Simulation summary

When S substituting for Si at the Σ5 (310)[001] symmetric tilt grain boundary in fluorite NiSi2 (one solute atom per 0.92 nm²) is calculated with r²SCAN (remark: not checked against measurements; the fracture surfaces are metastable; the cut leaves faces that lie above the crystal's plain ones), the Rice-Wang change in the work of separation per solute atom (negative if embrittling) (solute at its most stable site on either fracture surface) is -1.70 eV, the change in the work of separation per area (solute at its most stable site on either fracture surface) is -0.30 J/m² and the free-surface segregation energy from a substitutional site in bulk NiSi2 (negative if bound) (solute at its most stable site on either fracture surface) is -2.79 eV. When fluorine segregated at the Mo(110)∥Ti(0001) coincidence interface (one solute atom per 1.05 nm², matched at 15:14 surface cells, rotated by 0.4°, Ti strained by 1.4% and -0.6%) is calculated with r²SCAN (remark: this method missed its lab check; an idealized interface, with no sites tried inside the Ti; the partner has distorted; a lower, rearranged form isn't counted; the host has moments that may be an artifact), the Rice-Wang change in the work of separation per solute atom (negative if embrittling) (solute on the Mo fracture surface) is -0.34 eV and the change in the work of separation per area (solute on the Mo fracture surface) is -0.05 J/m². When F solute at the Σ3 (112)[1-10] STGB in fcc Al (one solute atom per 0.78 nm²) is calculated with r²SCAN (remark: only its sign was checked against measurements), the Rice-Wang change in the work of separation per solute atom (negative if embrittling) (solute at its most stable site on either fracture surface) is -1.45 eV and the change in the work of separation per area (solute at its most stable site on either fracture surface) is -0.30 J/m². We ran r²SCAN on manganese segregated at the Cu(111)∥W(110) coincidence interface (one solute atom per 1.11 nm², matched at 10:8 surface cells, rotated by 5.3°, W strained by -0.3% and -2.3%) (remark: this method missed its lab check; an idealized interface, with no sites tried inside the W; the conductor would break within itself first) and found that its Rice-Wang change in the work of separation per solute atom (negative if embrittling) (solute on the W fracture surface) is 0.05 eV and its change in the work of separation per area (solute on the W fracture surface) is 0.01 J/m². When Si substituting for Al at the coincidence interface of RuAl(110) with Ta-terminated WC-type TaN(0001) (one solute atom per 1.51 nm², matched at 6:10 surface cells, rotated by 24.7°, TaN strained by 1.6% and -0.5%) is calculated with PBEsol (remark: the same calculation in r2SCAN missed its lab check; an idealized interface, with no sites tried inside the TaN; the conductor would break within itself first), the Rice-Wang change in the work of separation per solute atom (negative if embrittling) (solute on the RuAl fracture surface) is 0.14 eV. When interstitial N at the coincidence interface of Al3Sc(111) with N-terminated TiN(111) (one solute atom per 0.87 nm², matched at 1:4 surface cells, rotated by 0°, TiN strained by -3.4% and -3.4%) is calculated with PBEsol (remark: the same calculation in r2SCAN missed its lab check; an idealized interface, with no sites tried inside the TiN; the conductor would break within itself first), the Rice-Wang change in the work of separation per solute atom (negative if embrittling) (solute on the TiN fracture surface) is 0.49 eV. When the Σ5 (310)[001] symmetric tilt coincidence-site-lattice boundary in CsCl-type NiAl with S occupying the Al site (one solute atom per 0.78 nm²) is calculated with PBEsol (remark: not checked against measurements; a lower, rearranged form isn't counted), the Rice-Wang change in the work of separation per solute atom (negative if embrittling) (solute at its most stable site on either fracture surface) is -1.11 eV. We ran PBEsol on B replacing Si at the (114)[1-10] STGB in C11b WSi2 (one solute atom per 0.82 nm²) (remark: not checked against measurements) and found that its Rice-Wang change in the work of separation per solute atom (negative if embrittling) (solute left where the cleavage finds it) is 0.51 eV. When sigma-5 (310)[001] symmetric tilt grain boundary in fcc Rh with B impurity (one solute atom per 0.91 nm²) is calculated with RPBE (remark: only its sign in r2SCAN was checked against measurements), the Rice-Wang change in the work of separation per solute atom (negative if embrittling) (solute left where the cleavage finds it) is 0.08 eV. We ran r²SCAN on Ru at the coincidence interface of Cu(111) with bcc Ta(110) (one solute atom per 0.78 nm², matched at 14:10 surface cells, rotated by 10.2°, Ta strained by 3.1% and -2.7%) (remark: this method missed its lab check; an idealized interface, with no sites tried inside the Ta; the conductor would break within itself first) and found that its Rice-Wang change in the work of separation per solute atom (negative if embrittling) (solute on the Cu fracture surface) is 1.36 eV and its change in the work of separation per area (solute on the Cu fracture surface) is 0.28 J/m². We ran r²SCAN on N at the coincidence interface between Ir(111) and N-terminated TiN(111) (one solute atom per 1.02 nm², matched at 16:13 surface cells, rotated by 13.9°, TiN strained by 0.8% and 0.8%) (remark: this method missed its lab check; an idealized interface, with no sites tried inside the TiN) and found that its Rice-Wang change in the work of separation per solute atom (negative if embrittling) (solute on the TiN fracture surface) is -0.39 eV and its change in the work of separation per area (solute on the TiN fracture surface) is -0.06 J/m². We ran RPBE on Co at the coincidence interface of Cu(111) with Ta-terminated trigonal Ta2N(0001) (one solute atom per 0.72 nm², matched at 13:9 surface cells, rotated by 13.9°, Ta2N strained by -1.2% and -1.2%) (remark: the same calculation in r2SCAN missed its lab check; an idealized interface, with no sites tried inside the Ta2N; the conductor would break within itself first) and found that its Rice-Wang change in the work of separation per solute atom (negative if embrittling) (solute on the Ta2N fracture surface) is -0.08 eV. We ran PBEsol on tin solute at the Σ9 (114)[1-10] coincidence-site-lattice symmetric tilt boundary in bcc molybdenum (one solute atom per 0.84 nm²) (remark: only its sign in r2SCAN was checked against measurements) and found that its Rice-Wang change in the work of separation per solute atom (negative if embrittling) (solute at its most stable site on either fracture surface) is -1.64 eV. We ran RPBE on O at the (10-12)[1-210] symmetric tilt grain boundary in hcp Ru (one solute atom per 0.69 nm²) (remark: only its sign in r2SCAN was checked against measurements) and found that its Rice-Wang change in the work of separation per solute atom (negative if embrittling) (solute at its most stable site on either fracture surface) is -3.36 eV. We ran PBEsol on H solute at the Σ3 (112)[1-10] STGB in fcc Ir (one solute atom per 0.72 nm²) (remark: only its sign in r2SCAN was checked against measurements) and found that its Rice-Wang change in the work of separation per solute atom (negative if embrittling) (solute left where the cleavage finds it) is -0.94 eV. We ran RPBE on Cu occupying Al sites at the coincidence-lattice interface of Al3Sc(111) against Ta-terminated TaN(0001) (WC structure) (one solute atom per 0.87 nm², matched at 1:4 surface cells, rotated by 0°, TaN strained by -1.6% and -1.6%) (remark: the same calculation in r2SCAN missed its lab check; an idealized interface, with no sites tried inside the TaN; the conductor would break within itself first) and found that its Rice-Wang change in the work of separation per solute atom (negative if embrittling) (solute on the Al3Sc fracture surface) is 0.18 eV.